With ωB97X-D3(BJ), we obtain for the reactant complex of the gas-phase ligand exchange ScH2Br + BH3 → ScH3 + BH2Br (singlet) a Sc-Br distance (bond that the reaction breaks) of 2.43 Å, a Sc-Br Mayer bond order (bond that the reaction breaks) of 1.07, a B-H distance (bond that the reaction breaks) of 1.26 Å, a B-H Mayer bond order (bond that the reaction breaks) of 0.68, a Sc-H distance (bond that the reaction forms) of 2.06 Å and a Sc-H Mayer bond order (bond that the reaction forms) of 0.29.